Calculated properties

We ran DFT (r2SCAN) on an ordered alloy formed by replacing 1 out of every 8 In atoms with C in InP (space group F-43m) (neutral In7CP8 supercell, space group R3m, uniaxial tension along [111], all other stress components relaxed) (remark: the cell distorts with no load, and only one orientation of that was followed) and found that its distance between the In-P neighbours that the load stretches most (at 0% tensile strain) is 2.541 Å, its distance between the In-P neighbours that the load stretches most (at 1% tensile strain) is 2.555 Å, its distance between the In-P neighbours that the load stretches most (at 2.5% tensile strain) is 2.579 Å, its distance between the In-P neighbours that the load stretches most (at 5% tensile strain) is 2.623 Å, its distance between the In-P neighbours that the load stretches most (at 7.5% tensile strain) is 2.674 Å and its distance between the In-P neighbours that the load stretches most (at 10% tensile strain) is 2.736 Å.